First-principles data

* ordered Hf0.5Ti0.5C in P4/mmm, (110)-oriented surface, 6.7 Å film: r2SCAN (remark: doubtful: it includes the strain energy of another functional's geometry) E_surf 1.8 J m⁻²
* CrB-type CaSi in Cmcm, (100) surface, 9.0 Å film: LDA (remark: doubtful: it includes the strain energy of another functional's geometry) E_surf 1.2 J m⁻²
* cerussite (PbCO3) in Pnma, (010)-oriented surface, 7.9 Å film: MACE-MPA-0 (machine-learned potential) E_surf 0.3 J m⁻²
* Nb2Cr2CN in P4mm, (110)-oriented surface, 8.5 Å film: RPBE (remark: doubtful: it includes the strain energy of another functional's geometry) E_surf 1.5 J m⁻²
* Ba2BiSb2 in Immm, (001)-oriented surface, 15.0 Å film: MACE-MPA-0 (machine-learned potential) E_surf 0.5 J m⁻²
* Cu, (111)-oriented surface, 10.3 Å film: LDA (remark: doubtful: it includes the strain energy of another functional's geometry) E_surf 1.8 J m⁻² [lab value: Cu (Fm-3m): mean surface energy 1.72 J/m² (polycrystal)]
* α-MoSi2 in I4/mmm, (001)-oriented surface, 11.7 Å film: PBEsol E_surf 2.6 J m⁻²
* Tl3AsSe3 in R3m, (11-20)-oriented surface, 14.6 Å film: PBEsol E_surf 0.3 J m⁻²
* HfZrO4 in Cmmm, (100) surface, 6.8 Å film: MACE-MPA-0 (machine-learned potential) E_surf 0.7 J m⁻²
* LuNi2B2C in I4/mmm, (100) surface, 3.4 Å film: MACE-MPA-0 (machine-learned potential) E_surf 2.0 J m⁻²
* Ag4Al in R-3m, (10-11)-oriented surface, 10.0 Å film: MACE-MPA-0 (machine-learned potential) E_surf 0.8 J m⁻²
* TaWN2 in Imm2, (100)-oriented surface, 4.3 Å film: PET-OMat-S (machine-learned potential) E_surf 2.3 J m⁻²
* InGaNSb in P3m1, (11-20) surface, 7.8 Å film: PBEsol E_surf 0.2 J m⁻²
* CaGe2 in P-3m1, (11-20)-oriented surface, 18.3 Å film: PBEsol (remark: doubtful: it includes the strain energy of another functional's geometry) E_surf 0.8 J m⁻²
* NiAl in R-3m, (11-20) surface, 6.8 Å film: LDA (remark: doubtful: it includes the strain energy of another functional's geometry) E_surf 2.1 J m⁻²
* wurtzite BN, (10-10)-oriented surface, 19.9 Å film: r2SCAN (remark: doubtful: it includes the strain energy of another functional's geometry) E_surf 2.1 J m⁻²
* cubic Rb2Se, (111)-oriented surface, 4.6 Å film: PBE+D3(BJ) E_surf 0.2 J m⁻²
* V in Im-3m, (110) surface, 12.6 Å film: revPBE (remark: doubtful: it includes the strain energy of another functional's geometry) E_surf 2.3 J m⁻² [lab value: V (bcc, Im-3m): mean surface energy 2.5 J/m²]
* trigonal SrGe2, (11-20)-oriented surface, 8.4 Å film: PBE E_surf 0.6 J m⁻²
* ZrTiN2 in C2/m, (010) surface, 4.7 Å film: PBEsol E_surf 2.9 J m⁻²
* Nb2VCN2 in I4/mmm, (001)-oriented surface, 13.4 Å film: PET-OMat-S (machine-learned potential) E_surf 0.3 J m⁻²
* ZrTaCN in P3m1, (11-20)-oriented surface, 9.4 Å film: MACE-MPA-0 (machine-learned potential) E_surf 2.5 J m⁻²
* Ti3MoN2 in Imm2, (010)-oriented surface, 8.3 Å film: r2SCAN E_surf 2.0 J m⁻²
* MgSiO3 perovskite, (001)-oriented surface, 4.8 Å film: PBEsol (remark: doubtful: it includes the strain energy of another functional's geometry) E_surf 1.5 J m⁻²